Calculated properties

AgCrF7 (space group Pnma) / r2SCAN / E above hull: 10 meV/atom / atomization energy per atom: 3.44 eV per atom / ρ_calc: 3.71 g/cc
Nb4MoMn5 (space group P4/mmm) / r2SCAN / Nb 4d partial density of states at the Fermi level per eV per Nb atom: 0.37 / Mo 4d partial density of states at the Fermi level per eV per Mo atom: 0.93 / Mn 3d partial density of states at the Fermi level per eV per Mn atom: 0.45
monoclinic BaGa2TeO6 (space group C2/c, monoclinic) / r2SCAN / valence-band separation E_v1 − E_v2: 0.17 eV
VF3 (space group P21/c) / r2SCAN+U / average electron effective mass: 13.00 m_e
tetragonal Mg2Au2Ga (space group P4/mbm, tetragonal) / r2SCAN / E_form: -0.43 eV per atom
rhombohedral Y4Rh9Ga5 (space group R-3m, rhombohedral) / r2SCAN / ε_1 at 633 nm: -7.4 / optical dielectric constant (imaginary part, 633 nm): 23
TbRh2B2C (space group I4/mmm) / r2SCAN / color coordinate L*: 76 / a*: 0.00 / yellowness (b*): -2 / metric chroma C*_ab: 2
monoclinic Sr3Ir2Sn4 (space group C2/m, monoclinic) / r2SCAN / C44: 26.6 GPa / C55: 20.5 GPa / C66: 31.6 GPa / C15: 3.4 GPa / C25: 5.3 GPa / C35: -10.9 GPa